SOGGA run on Ca4CuAg3Te4F4 in I-42m, tetragonal finished: electron effective mass m* = 0.20 m₀